Computed values

* an isolated pair of neutral H and Fe atoms, lowest electronic state found, classical scattering by the repulsive part of the potential, by centre-of-mass energy: scalar-relativistic LDA (remark: not checked against measurements) diffusion cross section at 100 eV 0.737 Å², diffusion cross section at 300 eV 0.347 Å², diffusion cross section at 1000 eV 0.120 Å², diffusion cross section at 3000 eV 0.0346 Å²
* otherwise H-covered Si(111), gain peak (mostly the symmetric P-H stretch of PH2 bonded to Si) in the infrared difference spectrum (after less before, reacting groups only, field normal to the surface, 20 cm-1 line width) of the step PH3(g) → PH2* + H* (at two neighbouring top atoms (bare Si and bare Si)), 1.2 nm² cell: r2SCAN+rVV10 (remark: the product may have lower forms) ω_harm 2363 cm-1
* the reaction CH3NH2* → CH3NH* + H* on Si-terminated C49-TiSi2(021) (axes a < c < b): rev-vdW-DF2 (remark: not checked against measurements) reaction energy with each species adsorbed separately -0.94 eV
* single Mo adatom on Rh(111) covered by one pseudomorphic Ir layer: DFT (PBEsol) (remark: not checked against measurements; the added element's arrangement is assumed) surface migration energy by the hopping mechanism, easiest direction 0.535 eV